We ran GGA-PBEsol on the band of the rock of CH3 bonded to C (mixed with the twist of CH2 bonded to C and Mo; the higher in wavenumber of 2 such; one mode per cell) at the reacting site after the step O-MoCl4* + BEt3 → O-MoEtCl3* + BEt2Cl (earlier: MoCl5 binds at O-H and loses Cl as HCl) on hydroxylated (101) face of α-cristobalite SiO2 with 4.9 OH nm⁻² present as single silanols (1.6 nm² supercell) (remark: not checked against measurements; the product may have lower forms) and found that its IR intensity per cell from the dynamic dipole normal to the surface is 0.0 km/mol.